Calculated properties

Co2In3 (P-3m1, No. 164) by GGA-PBEsol (remark: without LO-TO splitting) → highest phonon wavenumber at q = 0 (without LO–TO splitting) 230 1/cm
RuRh2Al4 (Cmmm, No. 65) by HSE → density of states N(E) averaged over approximately E_F ± 0.2 eV 0.271 states/eV per atom
montroydite (HgO) (Pnma), -1% biaxial strain in the (001) plane by evGW0@r2SCAN → computed lowest direct bandgap 3.244 eV
Nb6GePt (Pm-3, No. 200) by r²SCAN → formation energy per atom -0.37 eV/atom
Zn3S2Se (P31m, No. 157) by PET-OMat-S (machine-learned potential) → formation energy per atom -0.77 eV/atom
Pb2AsI (R-3m) by DFT-LDA → density of states N(E) averaged over approximately E_F ± 0.2 eV 0.075 states/eV per atom
CaSc2Cu3 (P4/mmm, No. 123) by GGA-PBEsol → formation energy per atom -0.18 eV/atom
MoCu6Zn (P4/mmm, No. 123) by r2SCAN+rVV10 → volume per atom 12.2 Å^3/atom
BaZn2Sn3 (P6/mmm) by GGA-PBEsol → computed VBM–CBM gap 0.00 eV
HgCd5S2Te4 (P3m1, No. 156) by GGA-PBEsol (remark: without LO-TO splitting) → highest phonon wavenumber at q = 0 (without LO–TO splitting) 268 1/cm
Ba4SrAu2S4O4 (Immm, No. 71) by GGA-PBEsol → formation energy per atom -1.60 eV/atom
KNa2VO4 (I-42m, No. 121) by PET-MAD-S 1.6 (machine-learned potential) → lowest ω_opt(Γ) (< 0 if imaginary) 120.4 1/cm